At the learned potential, on a structure that it relaxed and DFT didn't level, Ti6VGa5(0 0 1) [P2/m, no. 10] shows an E_ads(F) from an ML potential on its own relaxed geometry without DFT relaxation of -1.91 eV.